La4Pd2Zn2BC in I4/mmm, -1.2% uniaxial strain along [100]
functional: DFT-r2SCAN
near-Fermi-level density of states (DOS, window half-width ≈ 0.2 eV): 0.580 states/eV per atom
strain energy E_s: 0.563 meV/atom
axial stress under uniaxial loading (tensile positive): -0.627 GPa

tetragonal YFe2GeSi in I4mm, ε_biax = +1.5% in the (001) plane, all other strains zero
functional: r2SCAN+SOC
remark: doubtful: the cells may be in different spin or electronic states, so their differences needn't come from the stated change
largest single-site spin moment (m_max): 1.965 μ_B
magnitude of the largest atomic orbital magnetic moment: 0.046 μ_B

rhombohedral BaAl2B2O7 in R32
functional: DFT (LDA)
remark: doubtful: it includes the strain energy of another functional's geometry
E_form: -3.14 eV atom⁻¹

stannite Cu2HgGeTe4 in I-42m, constrained to the Cu2HgSnTe4 lattice
functional: DFT-PBEsol
remark: without LO-TO splitting
highest optical phonon frequency at Γ: 203 1/cm

rhombohedral Au2GeSb in R-3m
functional: DFT-HSE06
theoretical bandgap energy: 0.00 eV

cubic Na3AsS4 (sodium thioarsenate) in I-43m
functional: DFT-PBEsol
softest optical mode frequency at q = 0 (negative if unstable): 71.30 1/cm

AgCd2AlSe4 in I-42m
functional: PET-OMAD-S (machine-learned potential)
VRH shear modulus G: 16.89 GPa
polycrystalline Young's modulus (Hill): 45.89 GPa
stiffness matrix element C11: 69.13 GPa
stiffness matrix element C12: 47.52 GPa
stiffness matrix element C13: 47.21 GPa
stiffness matrix element C33: 64.84 GPa

monoclinic Lu5ScBi3Te3 in Cm
functional: PET-OMAD-S (machine-learned potential)
maximum zone-centre vibrational frequency of the computational cell: 181.2 1/cm